crystal & symmetry & system & lab value & method & remark & surface energy γ [J/m^2] \\
\hline
4H hexagonal elemental silver & - & (0001) slab, 4.7 Å thick & Ag (Fm-3m): mean surface energy 1.14 J/m² (crystal-vapor) & LDA & doubtful: it includes the strain energy of another functional's geometry & 1.2 \\
rock salt cesium chloride & Fm$\bar{3}$m, cubic & (1 1 0) slab, 12.5 Å thick & - & GGA-PBE & - & 0.2 \\
ZrHf & P$\bar{6}$m2, hexagonal & (11$\bar{2}$0) slab, 8.0 Å thick & - & PET-OMat-S (machine-learned potential) & - & 1.8 \\
aluminium tantalate (AlTaO$_4$) & P2/c, monoclinic & (0 0 1) slab, 7.4 Å thick & - & MACE-MPA-0+D3(BJ) (machine-learned potential) & - & 1.7 \\
CuAgF$_4$ & P2$_1$/c, monoclinic & (0 0 1) slab, 5.3 Å thick & - & GGA-PBE & doubtful: it includes the strain energy of another functional's geometry & 0.1 \\
FePd & R-3m & (11-20) surface, 8.0 Å film & - & LDA & doubtful: it includes the strain energy of another functional's geometry & 2.2 \\
Co2Pd & P-3m1 & (11-20) surface, 3.9 Å film & - & MACE-MPA-0 (machine-learned potential) & - & 1.9 \\
chalcopyrite CuGaSe2 & I-42d & (110) surface, 4.0 Å film & - & GGA-PBEsol & - & 0.4 \\
Zn$_3$SeTe$_2$ & P3m1, trigonal & (11$\bar{2}$0) slab, 4.3 Å thick & - & RPBE+D3 & doubtful: it includes the strain energy of another functional's geometry & 0.3 \\
hexagonal GaMn$_3$ & P6$_3$/mmc, hexagonal & (0001) slab, 6.3 Å thick & - & MACE-MPA-0 (machine-learned potential) & not the ground state & 1.8 \\
cobalt (Co) & Fm$\bar{3}$m, cubic & (1 1 1) slab, 14.0 Å thick & Co (Fm-3m): mean surface energy 2.282 J/m² (high temperature, near melting point) & WC & doubtful: it includes the strain energy of another functional's geometry & 2.4 \\
Sr2MgB2O6 & C2/m & (100) surface, 7.9 Å film & - & RPBE & doubtful: it includes the strain energy of another functional's geometry & 0.9 \\